Computed values

Crystal; Space group; Functional; Remark; Formation energy [eV per atom]
VCr3SeS5; P1, No. 1; DFT-PBEsol; not the ground state; -0.8
Rb2AuBr; R-3m, No. 166; GAM; -; -1.1
Y2NiMg; P4/mmm; MACE-MPA-0 (machine-learned potential); -; -0.2
tin sesquiselenide; R-3m, No. 166; MACE-MPA-0 (machine-learned potential); doubtful: it includes the strain energy of another functional's geometry; -0.4
MgPd2Ga; P4/mmm, No. 123; DFT-PBEsol; -; -0.7
YRuPdSi2; I-4m2, No. 119; optB88-vdW; doubtful: it includes the strain energy of another functional's geometry; -0.9
Sr3AlO4F; I4/mcm, No. 140; SevenNet-0+D3(BJ) (machine-learned potential); -; -3.2
ordered GeS0.5Se1.25Te0.25; P3m1, No. 156; r2SCAN+D3(BJ); -; -0.2
MgHfN2; I-42d, No. 122; RPA@r2SCAN; -; -1.4
SrLiBi; P-6m2, No. 187; DFT-HSE06; -; -0.9
Li2PbBr4; C2/m, No. 12; rev-vdW-DF2; -; -1.5
ordered In0.75Al0.25Sb0.75As0.25; Cm, No. 8; AM05; doubtful: it includes the strain energy of another functional's geometry; -0.1
ordered InP0.6Sb0.4; I-4m2, No. 119; DFT-PBEsol; -; -0.1
Ti2Ru5Ir; Amm2, No. 38; r2SCAN+D3(BJ)-ATM; -; -0.3
AgAlC4N4; P-43m; DFT-r2SCAN; -; 0.2
ordered Hf0.5Zr0.5MnFeP2; C222, No. 21; DFT-PBEsol; -; -1.0
CdMg5S5Se; P3m1, No. 156; r2SCAN-L; -; -1.4
ordered MgHfAs0.5P1.5; Pm, No. 6; DFT-PBEsol; -; -0.9
NaCaLaBr6; P3, No. 143; vdW-DF; -; -2.5
KSeBiS; Cm, No. 8; MACE-MPA-0 (machine-learned potential); -; -0.7
Ba2HfSe4; I4/mmm; DFT-HSE06; -; -2.0
tetragonal LaVO4; I41/amd; DFT-PBEsol; -; -3.1
LiCd2AlSe4; I-4, No. 82; DFT-PBEsol; -; -0.8
TiCuIn; P6_3/mmc, No. 194; DFT-PBEsol; -; -0.1